Computed values

| Compound | Space group | Case | Functional | Remark | Result |
|---|---|---|---|---|---|
| amorphous oxide with a metal composition of In:Ga:Zn = 2:3:1 | - | O atom (bonded to 3 In and 1 Ga at 2.07 to 2.13 Å), defect-free quenched configuration #6 | LAK on r²SCAN geometries | such values missed their lab check; a learned potential made the glass | electric quadrupole coupling constant C_Q of the O-17 nucleus -2.29 MHz |
| second intermediate formed during Si–N scission of Si(NH2)2(OH)-NHSiH3 (Si3N4 cluster model) by aqueous H3PO4 | - | 2 further explicit waters, etchant at 1 mol/L, associative path; at this point: adduct | B3LYP-D4/C-PCM | - | Si-N bond distance (bond to the leaving group) 1.786 Å |
| gas-phase dissociative electron attachment e⁻ + GeCl2(NMe2) → GeCl2 + NMe2⁻ | - | - | CCSD(T)//ωB97X-D3(BJ) | not checked against measurements | thermodynamic threshold energy at 0 K 0.78 eV |
| amorphous InGaZnO4 surface model (OH coverage = 6.9 nm⁻²) | - | band of the bend of OH bonded to Ga and In (the 4th highest in wavenumber of 5 such; one mode per cell) at the reacting site after the step O-SiH2(NEt2)* + H2O → O-SiH2(OH)* + HNEt2 (earlier: SiH2(NEt2)2 binds at O-H and loses NEt2 as HNEt2), 1.2 nm² per periodic cell | PBEsol | not checked against measurements; one small patch, and a learned potential made the glass; the product may have lower forms | IR band intensity per simulation cell (electric field along the surface normal) 6.8 km/mol |
| monoclinic HfO2 | P21/c | Ti on Hf's site next to interstitial H, net spin 1 μB at charge 0 and 0 μB at charge -1, in a metastable form at charge 0 | r²SCAN + one-dimensional multiphonon theory with HSE06 coupling | one charge is never the lowest (negative U); one vibration describes it poorly; the host also self-traps holes; other routes probably dominate; such values missed their lab check badly, and real capture can be far faster | direct multiphonon hole capture cross-section at 300 K, charge state -1 8.5e-16 cm² |
| pristine ruthenium (0001) substrate | - | C atom (bonded to 3 H and C; one of 12 alike) of intact adsorbed Hf(OtBu)4, θ = 0.63 nm⁻² | r²SCAN ΔSCF on r²SCAN+rVV10 geometries | not checked against measurements | core-level C 1s binding-energy shift (relative to C bonded to 3 H and C in gaseous Hf(OtBu)4, after adding the adsorbate-free surface's work function) -0.57 eV; initial-state part of the C 1s shift (relative to C bonded to 3 H and C in gaseous Hf(OtBu)4, after adding the adsorbate-free surface's work function) 1.71 eV; final-state (screening) part of the C 1s shift (relative to C bonded to 3 H and C in gaseous Hf(OtBu)4, after adding the adsorbate-free surface's work function) -2.28 eV |
| a-Al2O3/a-SiO2 stack | - | Al atom (bonded to 1 H at 1.56 Å and 3 O at 1.72 to 1.83 Å; bonded to the added H; 0.5 Å into the amorphous SiO2 from the interface) at interstitial H (charge -1; 1.4 Å into the amorphous SiO2 from the interface) in a stack | PBEsol ΔSCF on HSE06 geometries | atoms' shifts narrowly missed their lab check; one small model of the interface; the frozen core made Al's shifts 12% off in test molecules | Al 2p ΔBE, final-state part (with defect minus without, same atom) -0.11 eV |
| hexagonal lanthanum sesquioxide | - | Ge-on-La substitution neighboring interstitial O, charge 0, spin 1/2, about C1 symmetry, nucleus: La with 7 O at 2.37 to 2.67 Å, 2.63 Å from the atom with the most spin | HSE06 | this charge is never the stable one; the isotropic part lacks core polarization | smallest-magnitude principal value of the ¹³⁹La hyperfine tensor -8.32 MHz; principal ¹³⁹La hyperfine coupling of second-largest magnitude -10.8 MHz; ¹³⁹La A-tensor principal component (largest in magnitude) -12.5 MHz |